Simulation summary

We ran transition-state theory on rev-vdW-DF2//r2SCAN+rVV10 on the reaction O-Sn(NMe2)3* + H2S → O-Sn(NMe2)2(SH)* + HNMe2 (co-reactant's ligand exchange; following O-H* + Sn(NMe2)4 → O-Sn(NMe2)3* + HNMe2; the grafted Sn is bonded to one O of the surface) on α-cristobalite SiO2(101) at a hydroxyl coverage of 4.9 nm⁻² (one OH per silanol Si) (1.63 nm² cell) (remark: r2SCAN+rVV10 missed its lab check on barriers) and found that its base-10 logarithm of the forward reaction rate (s⁻¹ per vacant site) for the gaseous reactant at 1 Torr and 100 °C is 3.8, its base-10 logarithm of the forward reaction rate (s⁻¹ per vacant site) for the gaseous reactant at 1 Torr and 200 °C is 3.3, its base-10 logarithm of the forward reaction rate (s⁻¹ per vacant site) for the gaseous reactant at 1 Torr and 300 °C is 3.0, its base-10 logarithm of the forward reaction rate (s⁻¹ per vacant site) for the gaseous reactant at 1 Torr and 400 °C is 2.7, its log10 k (s⁻¹) from an intermediate, T = 100 °C is 10.0 and its log10 k (s⁻¹) from an intermediate, T = 200 °C is 10.6.